[MACE-MPA-0 (machine-learned potential)] Y5Ga3Ge in #8: formation energy = -0.67 eV per atom
[HSE06] V3C, (100)-oriented slab, about 8 Å thick, with W for the outermost V: work function = 4.83 eV
[HSE06] Cu2HgSnS4 in I-42m, As substituting for Sn, 1 in 4 (remark: doubtful: it includes the strain energy of another functional's geometry): substitution energy = 2.05 eV
[r2SCAN+D3(BJ)] CaNbO3 in #62, (001) face, 10.9 Å film: density of states within about 0.2 eV of the Fermi level = 0.349 states/eV per atom
[HSE03] ZrNbCGe in #164, neutral Nb-on-Ge antisite defect, 32-atom cell: density of states within about 0.4 eV of the Fermi level = 0.380 states/eV per atom
[mBEEF] Cs2GeAs2 in #72, Ba replacing Cs, 12.5% Ba: net spin moment of the cell = 1 μB, largest spin moment on one atom = 0.084 μB
[BLYP] IrCo4Ag3 in #156, (11-20) face, 4.0 Å film: magnetic moment = 0.97 μB per atom
[AM05] TaNb2WC3 in #160: density of states within about 0.4 eV of the Fermi level = 0.441 states/eV per atom
[PET-OMat-S (machine-learned potential)] Sr5Sn2 in C2/c: lowest optical phonon at the zone centre (negative if imaginary) = 38.81 cm⁻¹
[r2SCAN] IrPd3As8 in #148, Si replacing As (next to 1 As and 3 Pd), 1 in 16: substitution energy = 0.54 eV
[PBEsol] SnGe4Te5 in #8: lattice constant a = 7.419 Å, lattice constant b = 4.206 Å, lattice constant c = 17.43 Å, density = 6.449 g/cm³, mean distance to the nearest neighbour = 2.859 Å, β of the conventional cell = 97.42 °
[HSE06] TaNb14Sn in #123, neutral Ta-on-Nb antisite defect (site 2 of 5), 32-atom cell, from the pure elements (remark: doubtful: it includes the strain energy of another functional's geometry): formation energy = 0.07 eV
[OFR2] TiCu4 in #87, (100) face, 8.7 Å film: work function = 4.50 eV
[r2SCAN] Mg2HgZnTe4 in #115, In replacing Zn, 1 in 4 (remark: doubtful): substitution energy = 0.74 eV
[PBEsol] Ir6CoGa5 in #71, (001) face, 6.4 Å film: work function = 5.20 eV
[r2SCAN+rVV10] SrYBS4 in #11, Zn replacing B, 1 in 4: substitution energy = 0.70 eV
[r2SCAN+D3(BJ)] La2Cu2O5 in #55, (010) face, 20.8 Å film: density of states within about 0.2 eV of the Fermi level = 0.295 states/eV per atom
[PBEsol] MnRh4AuGa2 in #123: lattice constant a = 3.997 Å, lattice constant c = 6.922 Å
[HSE06] BaMgAu, (101)-oriented slab, about 12 Å thick (on the ordered crystal's own axes), with Cu for the outermost Au: work function = 3.27 eV
[r2SCAN] HfZr3Ti4N4 in #6: density of states within about 0.4 eV of the Fermi level = 0.477 states/eV per atom
[HSE06] MgIr2O6 in #136, (001) face, 18.5 Å film: density of states within about 0.2 eV of the Fermi level = 0.352 states/eV per atom
[PBEsol] Ga6P5As in #157: hole mass (harmonic mean over directions) = 0.231 m_e, shear modulus (Hill average) = 50.67 GPa, Young's modulus (Hill average) = 126.1 GPa, elastic constant C11 = 156.3 GPa, elastic constant C12 = 52.20 GPa
[r2SCAN] Ru4IrCo5 in #156 (remark: doubtful: it includes the strain energy of another functional's geometry): formation energy = 0.10 eV per atom
[PBEsol] LaScCu2Ni2 in #164: formation energy = -0.26 eV per atom